monoclinic ordered Hf0.75Zr0.25PdGe (space group Cm, No. 8)
functional: PET-OMat-S (machine-learned potential)
volume: 18 Å³/atom

tetragonal ordered LaAs0.125P0.375Sb0.5 (space group I4/mmm, No. 139)
functional: DFT (PBEsol)
shear modulus (Hill average): 36.85 GPa
Young's modulus (Hill average): 92.91 GPa
elastic constant C11: 111.3 GPa
elastic constant C12: 63.91 GPa
elastic constant C13: 18.84 GPa
elastic constant C33: 156.2 GPa

orthorhombic CClF3 (space group Cmc21, No. 36), at 6 GPa
functional: HSE06+D3
calculated smallest direct gap: 8.787 eV

tetragonal ordered Cd0.8Zn0.2Se0.2Te0.8 (space group I-4m2, No. 119)
functional: DFT (PBEsol)
energy of formation: -0.4 eV/atom

rhombohedral F6InRu (space group R-3m, No. 166)
functional: DFT (PBEsol)
remark: not the ground state
density: 4.462 g/cm³
mean distance to the nearest neighbour: 2.001 Å

Hf3ZrC2Te2 (space group P3m1)
functional: DFT (r2SCAN)
lattice constant a: 3.531 Å
lattice constant c: 13.13 Å
density: 10.61 g/cm³
mean distance to the nearest neighbour: 2.488 Å

tetragonal FeHfNi6 (space group P4/mmm, No. 123)
functional: OFR2
net moment: 0.6 μB/atom

trigonal AgAl3Ni2 (space group P3m1, No. 156)
functional: MACE-MPA-0 (machine-learned potential)
elastic constant C44: 37.33 GPa
Poisson's ratio (Hill average): 0.341
longitudinal speed of sound in a polycrystal: 5.044 km/s
transverse speed of sound in a polycrystal: 2.478 km/s
elastic Debye temperature: 342.3 K

hexagonal Co7Ni (space group P-6m2, No. 187)
functional: DFT (PBEsol)
energy of formation: 0.0 eV/atom

KNdO2 (space group R-3m)
functional: DFT (PBEsol)
lattice constant a: 3.557 Å
lattice constant c: 18.50 Å
density: 5.292 g/cm³
mean distance to the nearest neighbour: 2.475 Å
shortest distance from Nd to its first shell of neighbours: 2.364 Å
longest distance from Nd to its first shell of neighbours: 2.364 Å
experiment: a = 3.59, c = 18.65 Å (α-NaFeO2 type, X-ray powder diffraction), density = 5.16 g/cm³ (α-NaFeO2 type, X-ray density)

MnB4 (space group Immm), spins parallel
functional: DFT-LDA
density of states within about 0.4 eV of the Fermi level: 0.219 states/eV per atom
spin polarisation near the Fermi level: 3.25 %
largest spin moment on one atom: 0.454 μB

DyZnSi (space group P-6m2)
functional: WC
density of states within about 0.2 eV of the Fermi level: 5.752 states/eV per atom
mean Fermi velocity: 0.460 10⁵ m/s
spin polarisation near the Fermi level: -92.75 %
largest spin moment on one atom: 4.772 μB

tetragonal Ru4W (space group I4/m, No. 87), on the lattice of WAl4
functional: HSE12s
density of states within about 0.2 eV of the Fermi level: 0.809 states/eV per atom

BaVNiP2 (space group I-4m2), +2% biaxial strain in the (001) plane, other dimensions held
functional: SCAN
density of states within about 0.2 eV of the Fermi level: 0.319 states/eV per atom
spin polarisation near the Fermi level: 58.24 %
largest spin moment on one atom: 1.311 μB

InAl3As2P2 (space group P3m1)
functional: revTPSS
remark: doubtful: it includes the strain energy of another functional's geometry
energy of formation: -0.4 eV/atom

orthorhombic Cu2La2O5 (space group Pbam, No. 55), +1.6% biaxial strain in the (100) plane
functional: DFT (r2SCAN)
density of states within about 0.4 eV of the Fermi level: 0.237 states/eV per atom
energy relative to the unstrained cell: 3.739 meV/atom
mean in-plane stress, positive in tension: 3.032 GPa

Cr7S8 (space group C2/m)
functional: DFT (PBEsol)
remark: not the ground state
energy of formation: -0.6 eV/atom

BaLa2MgS5 (space group I4/mcm), -1% uniaxial strain along [110]
functional: DFT (r2SCAN)
lattice constant a: 7.990 Å
lattice constant c: 14.00 Å
density: 4.457 g/cm³
mean distance to the nearest neighbour: 2.649 Å
shortest distance from Ba to its first shell of neighbours: 3.425 Å
longest distance from Ba to its first shell of neighbours: 3.500 Å

ZrTiC2 (space group P-3m1)
functional: r2SCAN+SOC
volume: 12 Å³/atom

wolframite-type InVO4 (space group P2/c)
functional: hybrid DFT (HSE06)
calculated band gap: 3.0 eV

MgSnPSb (space group I212121)
functional: DFT (r2SCAN)
energy of formation: -0.3 eV/atom

monoclinic O7Si2Ti2 (space group C2/m, No. 12)
functional: r2SCAN+SOC
density of states within about 0.4 eV of the Fermi level: 0.282 states/eV per atom
largest spin moment on one atom: 0.877 μB
largest orbital moment on one atom, in size: 0.009 μB

cubic ErMgNi4 (space group F-43m, No. 216)
functional: DFT (r2SCAN)
volume: 14 Å³/atom

monoclinic C18Cl12 (space group C2/c, No. 15)
functional: DFT-LDA
remark: doubtful: it includes the strain energy of another functional's geometry
energy of formation: 0.0 eV/atom